DFT results

Task: estimate the r2SCAN+rVV10 result for the band of the Ge-H stretch of GeH bonded to Ge and two Si (one mode per cell) at the reacting site after the step SiH3CH3(g) → SiH2CH3* + H* (at the two atoms of one dimer (bare Ge and bare Ge)) on otherwise H-covered Si(001)-2×1 (2.4 nm² cell) (remark: the product may have lower forms).
Answer: average length of the stretching bonds 1.539 Å and bond-parallel Cartesian force constant k∥ between the two bonded atoms 15.1 eV/Å²

Task: estimate the r2SCAN+rVV10 result for the band of the Si-O stretch of OH bonded to Si (mixed with the motion of the slab's own bonds; the higher in wavenumber of 2 such; one mode per cell) at the reacting site after the step O-H* + SiMe2(NMe2)2 → O-SiMe(NMe2)2* + CH4 on α-cristobalite SiO2(101) with 4.9 single silanols per nm² (1.6 nm² cell) (remark: the product may have lower forms).
Answer: average length of the stretching bonds 1.619 Å, bond-parallel Cartesian force constant k∥ between the two bonded atoms 26.5 eV/Å² and fraction of the band's vibrational character from the assigned motion 59 %